Simulation summary

[r2SCAN] α-Ga2O3:Nb (R-3c) with Nb_Ga on 6.25% of Ga sites, 2.6×10²¹ cm⁻³, neutral dopants arranged periodically, fixed undoped r2SCAN cell, without spin-orbit interaction (remark: not checked against measurements; dopant states pin the Fermi level, so the carrier count is an estimate): second-lowest majority-spin Nb d conduction-band level, mean energy above the VBM = 4.89 eV, second-lowest majority-spin Nb d resonant band minimum in the conduction band relative to the VBM = 4.79 eV, upper edge of the second-lowest majority-spin niobium d level in the conduction band above the valence-band maximum = 4.98 eV, filling of the second-lowest majority-spin Nb d level in the conduction band = 0.0 %, Nb site projection of the second-lowest spin-majority Nb d-derived conduction-band state = 78 %